r2SCAN predicts that the (01-18) face of In2Al2C (indium aluminum carbide) (R-3m, #166) has an electron work function of 3.99 eV.
r2SCAN gives the (109) surface of Ni2Pt7 (I4/mmm) an electron work function of 5.43 eV.
r2SCAN predicts that the (11-20) surface of CaAl3 (P63/mmc) has an electron work function of 3.67 eV.
r2SCAN gives the (10-14) surface of LuHfN2 (R-3m) an electron work function of 1.71 eV.
r2SCAN gives a (331)-oriented intermetallic HfTaTc2 surface (Fm-3m, #225) an electron work function of 4.08 eV.
r2SCAN gives the (210) face of ZrRuTe (zirconium ruthenium telluride) (Pnma, #62) an electron work function of 3.85 eV.
r2SCAN gives a (11-1)-oriented intermetallic HfMo7 surface (C2/m, #12) an electron work function of 3.97 eV.
r2SCAN gives the (130) surface of Zr3AlGe2Si3 (Cmcm) an electron work function of 4.06 eV.
r2SCAN predicts that a (100)-oriented intermetallic MnCo4Al5 surface (P4/m, #83) has an electron work function of 4.13 eV.
PBEsol gives the (10-13) face of AuMoN2 (gold molybdenum nitride) (P6_3/mmc, #194) an electron work function of 5.17 eV.
r2SCAN predicts that a (12-1)-oriented intermetallic Co5Ni2Pt5 surface (P-1, #2) has an electron work function of 5.05 eV.
r2SCAN predicts that the (100) surface of Ba2Ac2GeSe2S (Pmma) has an electron work function of 2.72 eV.
r2SCAN predicts that the (001) surface of Hf6C2N5 (C2/m) has an electron work function of 7.29 eV.
r2SCAN predicts that a (001)-oriented intermetallic ZrIr surface (Pnma, #62) has an electron work function of 3.97 eV.
r2SCAN gives a (10-10)-oriented intermetallic Hf2V3Re surface (P6_3/mmc, #194) an electron work function of 3.76 eV.
r2SCAN+rVV10 predicts that a (0001)-oriented intermetallic RbPtGa2 surface (R-3m, #166) has an electron work function of 2.01 eV.
r2SCAN predicts that the (10-10) face of TiTaN2 (titanium tantalum nitride) (P6_3/mmc, #194) has an electron work function of 3.64 eV.
r2SCAN predicts that the (0001) face of Ta2S3 (tantalum sulfide) (P6_3/mmc, #194) has an electron work function of 5.49 eV.
r2SCAN predicts that a (101)-oriented orthorhombic triiron boride surface has an electron work function of 4.28 eV.
r2SCAN predicts that a (101)-oriented intermetallic Fe2Ga surface (Pnma, #62) has an electron work function of 4.49 eV.
r2SCAN gives the (11-26) surface of Zr9O2N4 (P-3c1) an electron work function of 2.91 eV.
r2SCAN predicts that a (110)-oriented intermetallic CaCu2In surface (Fm-3m, #225) has an electron work function of 3.10 eV.
r2SCAN predicts that a (010)-oriented intermetallic Co2Sn13 surface (P-1, #2) (NSP calculation) has an electron work function of 4.32 eV.
r2SCAN gives a (331)-oriented intermetallic MgNi2Ga surface (Fm-3m, #225) (NSP calculation) an electron work function of 4.13 eV.